Computed values

Within r²SCAN, the (010) surface of Cd3Hg2STe4 [P1] (4.5 Å slab) is found to have an E_surf of 0.19 J/m².